Computed values

initially bare monoclinic HfO2(-111), after replacing 3.1 O per nm² by 2 Br each, reaction O(surface) + Br2(g) → 2 Br(surface) + 1/2 O2(g), 1.31 nm² cell by HSE06//r2SCAN+rVV10 (remark: not checked against measurements) → mean differential reaction energy over the range from zero to this coverage 0.11 eV